First-principles data

Formula; Space group; System; Theory; Remark; Result
β-Si3N4(0001) with 6.0 NH2 and 6.0 NH per nm²; -; "band of the rock of NH2 bonded to Si (the lower in wavenumber of 2 such; one mode per cell) at the reacting site after the step Ru(chd)(CO)3 → Ru(chd)(CO)2* + CO (chd = 1,3-cyclohexadiene), 1.5 nm² cell"; r2SCAN+rVV10; the product may have lower forms; share of the named motion in the band 78 %
O_Se + O_Se defect pair, side by side in one Se plane, in free-standing 1L 2H-MoSe2; -; -; r2SCAN+rVV10; not checked against measurements; formation energy when neutral (from O2 gas and solid Se) -3.03 eV
divanadium nitride; P-31m; Hf(V) center, rich limits from the elemental reference phases or the onset of spontaneous vacancy formation, neglecting secondary compound phases; r²SCAN; not checked against measurements; "solution energy (V-rich, Hf from bulk Hf) 0.37 eV; solution energy (N-rich, Hf from bulk Hf) -1.27 eV"
4H-carborundum; -; Te(C) center, 4H, C(k) site, neutral charge state; PBEsol (partly with r2SCAN force constants) + T-matrix; "not checked against measurements; from a small supercell, whose images affect the defect strongly"; lowest resonant phonon-scattering frequency (sharp or broad, from the scattering phase shifts) 2.8 THz
clean rutile GeO2(110) slab; -; ordered monolayer of the phosphonic acid C6H7O3P (R-PO(OH)2 → RPO3H* + H*, R = phenyl, H* on a surface anion), 3-molecule cell, 4.2 molecules/nm²; r2SCAN+rVV10 on rev-vdW-DF2 geometries; "not checked against measurements; sensitive to the slab's thickness; not every molecule is bonded to the surface; protons moved, so the layer isn't quite the equation's product"; reaction energy per molecule (from the uncoated surface and the gas, negative if favourable) -3.00 eV
a regular Si-Si bond with added H and OH near the interface of SiO2 on Si(001) (model 3); -; 1.6 Å into the Si from interface 1; HISS; "one site in one model; a metastable level in HSE06; a lower structure may be missing; its rebonding leaves an atom further out short of a bond; its depth differs with its charge; the same calculation in HSE06 missed its lab check"; transition level above valence band of Si (+2/+1) 0.46 eV
a-Al2O3/a-InGaZnO4 stack; -; "O atom (bonded to 1 H at 0.96 Å, 1 Ga at 2.17 Å, 1 Zn at 2.19 Å and 1 In at 2.28 Å; bonded to the added H; 1.0 Å into the amorphous InGaZnO4 from the interface) at an O vacancy with added H and F (charge +2; 0.1 Å into the amorphous Al2O3 from the interface) in a stack"; HSE06 ΔSCF; "atoms' shifts narrowly missed their lab check; one small model of the interface; includes a wider rearrangement of the stack"; core-level O 1s binding-energy shift (relative to the same atom without the defect) 2.45 eV
α-cristobalite SiO2(101) surface with 4.9 single silanol groups per nm²; -; band of the Hf-O stretch of OH bonded to Hf and In (one mode per cell) at the reacting site after the step Hf-O-H* + InMe3 → Hf-O-InMe2* + CH4 (earlier: HfCl4 binds at O-H and loses Cl as HCl, then H2O replaces the grafted group's Cl with OH, releasing HCl (three times)), supercell cross-section 1.6 nm²; PBEsol; "not checked against measurements; noisy force constants; the product may have lower forms"; infrared intensity (per cell, field normal to the surface) 18 km/mol